Computed values

## Cu1 Pd1 Ru2 Sc4 (R3̄m)
r²SCAN results
unscreened plasma energy of free electrons: 4.39 eV
lowest plasmon: 12.45 eV
plasmonic quality −ε1/ε2 at 633 nm: 0.35
sunlight absorbed by an opaque piece: 40 %
daylight through a 10 nm film: 37 %
width of hyperbolic range: 0.00 eV

## Mo1 Pt1 Rh1 Ta1 (Pmmm)
r²SCAN results
unscreened plasma energy of free electrons: 6.22 eV
least unscreened plasma energy over polarisations: 5.98 eV
lowest plasmon: 13.71 eV
sunlight absorbed by an opaque piece: 37 %
daylight through a 10 nm film: 11 %
width of hyperbolic range: 0.00 eV

## Al2 Au2 Pd3 (C2/m)
r²SCAN results
unscreened plasma energy of free electrons: 6.27 eV
least unscreened plasma energy over polarisations: 5.33 eV
plasmonic quality −ε1/ε2 at 633 nm: 0.59
sunlight absorbed by an opaque piece: 34 %
daylight through a 10 nm film: 34 %
width of hyperbolic range: 0.00 eV

## Ba1 Ga2 Sn2 (I4/mmm)
r²SCAN results
unscreened plasma energy of free electrons: 6.07 eV
least unscreened plasma energy over polarisations: 2.18 eV
lowest plasmon: 11.50 eV
sunlight absorbed by an opaque piece: 37 %
daylight through a 10 nm film: 16 %
width of hyperbolic range: 0.61 eV

## Ga1 Ge2 Pt7 (I4/mmm)
r²SCAN results
unscreened plasma energy of free electrons: 4.11 eV
least unscreened plasma energy over polarisations: 3.96 eV
lowest plasmon: 19.90 eV
plasmonic quality −ε1/ε2 at 633 nm: 0.01
sunlight absorbed by an opaque piece: 39 %
daylight through a 10 nm film: 17 %

## Ge2 Ir4 La1 (P4₂/mnm)
r²SCAN results
unscreened plasma energy of free electrons: 3.11 eV
least unscreened plasma energy over polarisations: 2.74 eV
lowest plasmon: 15.68 eV
sunlight absorbed by an opaque piece: 46 %
daylight through a 10 nm film: 17 %
width of hyperbolic range: 0.00 eV

## MgPdAu6 (P-6m2)
r²SCAN results
unscreened plasma energy of free electrons: 6.50 eV
least unscreened plasma energy over polarisations: 6.24 eV
plasmonic quality −ε1/ε2 at 633 nm: 0.94
sunlight absorbed by an opaque piece: 27 %
daylight through a 10 nm film: 35 %
width of hyperbolic range: 0.00 eV

## Er1 O6 Re1 Sr2 (Fm3̄m)
r²SCAN results
unscreened plasma energy of free electrons: 2.03 eV
lowest plasmon: 1.05 eV
width of clear window above plasmon: 2.65 eV
sunlight absorbed by an opaque piece: 81 %
daylight through a 10 nm film: 97 %
mean interband ε2 from 800 to 2500 nm: 0.18

## Cu1 Pd2 (I4/mmm)
r²SCAN results
unscreened plasma energy of free electrons: 6.35 eV
least unscreened plasma energy over polarisations: 5.85 eV
plasmonic quality −ε1/ε2 at 633 nm: 0.70
sunlight absorbed by an opaque piece: 30 %
daylight through a 10 nm film: 27 %
width of hyperbolic range: 0.00 eV

## As1 Sc5 Te5 (C2/m)
r2SCAN+rVV10 results
unscreened plasma energy of free electrons: 3.07 eV
least unscreened plasma energy over polarisations: 2.68 eV
lowest plasmon: 1.01 eV
width of clear window above plasmon: 0.00 eV
sunlight absorbed by an opaque piece: 65 %
daylight through a 10 nm film: 43 %

## Pd1 Ru1 (P4/nmm)
r²SCAN results
unscreened plasma energy of free electrons: 7.25 eV
least unscreened plasma energy over polarisations: 5.19 eV
lowest plasmon: 9.46 eV
plasmonic quality −ε1/ε2 at 633 nm: 0.78
sunlight absorbed by an opaque piece: 22 %
daylight through a 10 nm film: 9 %

## Ga1 Pd1 Pr1 (Pnma)
r²SCAN results
unscreened plasma energy of free electrons: 3.18 eV
least unscreened plasma energy over polarisations: 2.80 eV
lowest plasmon: 12.79 eV
plasmonic quality −ε1/ε2 at 633 nm: 0.36
sunlight absorbed by an opaque piece: 39 %
daylight through a 10 nm film: 34 %

## Mg2NiPd (P4/mmm)
r²SCAN results
unscreened plasma energy of free electrons: 6.10 eV
least unscreened plasma energy over polarisations: 5.40 eV
lowest plasmon: 12.43 eV
plasmonic quality −ε1/ε2 at 633 nm: 0.48
sunlight absorbed by an opaque piece: 31 %
daylight through a 10 nm film: 29 %

## Ir1 Nb3 (Pm3̄n)
r²SCAN results
unscreened plasma energy of free electrons: 4.14 eV
lowest plasmon: 13.92 eV
plasmonic quality −ε1/ε2 at 633 nm: 0.14
sunlight absorbed by an opaque piece: 34 %
daylight through a 10 nm film: 11 %
mean interband ε2 from 800 to 2500 nm: 61

## Ag1 Y1 Zn4 (F4̄3m)
r²SCAN results
unscreened plasma energy of free electrons: 5.38 eV
lowest plasmon: 11.81 eV
plasmonic quality −ε1/ε2 at 633 nm: 0.53
sunlight absorbed by an opaque piece: 34 %
daylight through a 10 nm film: 20 %
mean interband ε2 from 800 to 2500 nm: 33

## C1 La1 (C2/m)
r2SCAN+rVV10 results
unscreened plasma energy of free electrons: 2.97 eV
least unscreened plasma energy over polarisations: 2.47 eV
lowest plasmon: 12.66 eV
plasmonic quality −ε1/ε2 at 633 nm: 0.42
sunlight absorbed by an opaque piece: 51 %
daylight through a 10 nm film: 54 %

## Ca1 Ir2 (P6₃/mmc)
r²SCAN results
unscreened plasma energy of free electrons: 4.40 eV
least unscreened plasma energy over polarisations: 4.32 eV
plasmonic quality −ε1/ε2 at 633 nm: 0.22
sunlight absorbed by an opaque piece: 37 %
daylight through a 10 nm film: 17 %
width of hyperbolic range: 0.00 eV

## Ag3 Ca1 (Pmmn)
r²SCAN results
unscreened plasma energy of free electrons: 5.98 eV
least unscreened plasma energy over polarisations: 5.45 eV
lowest plasmon: 3.59 eV
width of clear window above plasmon: 0.00 eV
plasmonic quality −ε1/ε2 at 633 nm: 2.6
sunlight absorbed by an opaque piece: 19 %

## In3 Ni2 Pt1 Y3 (P6̄2m)
r²SCAN results
unscreened plasma energy of free electrons: 3.78 eV
least unscreened plasma energy over polarisations: 3.11 eV
lowest plasmon: 12.63 eV
sunlight absorbed by an opaque piece: 45 %
daylight through a 10 nm film: 23 %
width of hyperbolic range: 0.00 eV

## As3 La6 P1 S2 (C2/m)
r2SCAN+rVV10 results
unscreened plasma energy of free electrons: 3.68 eV
least unscreened plasma energy over polarisations: 3.62 eV
lowest plasmon: 1.22 eV
width of clear window above plasmon: 0.40 eV
sunlight absorbed by an opaque piece: 64 %
daylight through a 10 nm film: 54 %

## Ga4 Ni1 Rh1 Y2 (Amm2)
r²SCAN results
unscreened plasma energy of free electrons: 3.96 eV
least unscreened plasma energy over polarisations: 3.01 eV
lowest plasmon: 14.39 eV
plasmonic quality −ε1/ε2 at 633 nm: 0.14
sunlight absorbed by an opaque piece: 43 %
daylight through a 10 nm film: 27 %

## Pt1 Te6 Ti3 (R3̄)
r²SCAN results
unscreened plasma energy of free electrons: 2.29 eV
least unscreened plasma energy over polarisations: 2.18 eV
lowest plasmon: 17.89 eV
sunlight absorbed by an opaque piece: 52 %
daylight through a 10 nm film: 33 %
width of hyperbolic range: 0.00 eV

## Ag1 Mg4 Pd3 (R3̄m)
r²SCAN results
unscreened plasma energy of free electrons: 7.75 eV
least unscreened plasma energy over polarisations: 7.58 eV
lowest plasmon: 14.15 eV
plasmonic quality −ε1/ε2 at 633 nm: 2.8
sunlight absorbed by an opaque piece: 19 %
daylight through a 10 nm film: 53 %

## VNiPt (Imm2)
r²SCAN results
unscreened plasma energy of free electrons: 5.02 eV
least unscreened plasma energy over polarisations: 2.93 eV
lowest plasmon: 12.18 eV
sunlight absorbed by an opaque piece: 36 %
daylight through a 10 nm film: 9 %
width of hyperbolic range: 0.00 eV

## Ca1 Cu8 Sc3 (P3m1)
r²SCAN results
unscreened plasma energy of free electrons: 3.73 eV
least unscreened plasma energy over polarisations: 3.38 eV
lowest plasmon: 12.07 eV
plasmonic quality −ε1/ε2 at 633 nm: 0.60
sunlight absorbed by an opaque piece: 35 %
daylight through a 10 nm film: 34 %

## Ta5W6Mo (Immm)
r²SCAN results
unscreened plasma energy of free electrons: 7.19 eV
least unscreened plasma energy over polarisations: 6.99 eV
plasmonic quality −ε1/ε2 at 633 nm: 0.23
sunlight absorbed by an opaque piece: 35 %
daylight through a 10 nm film: 24 %
width of hyperbolic range: 0.00 eV

## Sc2ZnSn2 (P4/mbm)
r²SCAN results
unscreened plasma energy of free electrons: 2.76 eV
least unscreened plasma energy over polarisations: 2.42 eV
lowest plasmon: 13.99 eV
sunlight absorbed by an opaque piece: 45 %
daylight through a 10 nm film: 19 %
width of hyperbolic range: 0.00 eV

## La2PdCu6Al3 (P2/m)
r²SCAN results
unscreened plasma energy of free electrons: 4.25 eV
least unscreened plasma energy over polarisations: 3.63 eV
lowest plasmon: 12.86 eV
plasmonic quality −ε1/ε2 at 633 nm: 0.51
sunlight absorbed by an opaque piece: 36 %
daylight through a 10 nm film: 36 %

## Ru5 Ti1 V4 (P4/mmm)
r²SCAN results
unscreened plasma energy of free electrons: 4.68 eV
least unscreened plasma energy over polarisations: 3.94 eV
lowest plasmon: 10.90 eV
sunlight absorbed by an opaque piece: 38 %
daylight through a 10 nm film: 12 %
width of hyperbolic range: 0.00 eV

## Pd6 Te1 Zr1 (P4/mmm)
r²SCAN results
unscreened plasma energy of free electrons: 3.74 eV
least unscreened plasma energy over polarisations: 3.30 eV
lowest plasmon: 12.08 eV
sunlight absorbed by an opaque piece: 45 %
daylight through a 10 nm film: 18 %
width of hyperbolic range: 0.00 eV

## Am2 O6 Y1 (Immm)
r²SCAN results
unscreened plasma energy of free electrons: 1.74 eV
least unscreened plasma energy over polarisations: 1.59 eV
lowest plasmon: 14.68 eV
sunlight absorbed by an opaque piece: 73 %
daylight through a 10 nm film: 80 %
width of hyperbolic range: 0.00 eV

## Ag1 Au4 Cu5 (Pmmm)
r²SCAN results
unscreened plasma energy of free electrons: 8.17 eV
least unscreened plasma energy over polarisations: 7.86 eV
plasmonic quality −ε1/ε2 at 633 nm: 1.5
sunlight absorbed by an opaque piece: 21 %
daylight through a 10 nm film: 43 %
width of hyperbolic range: 0.00 eV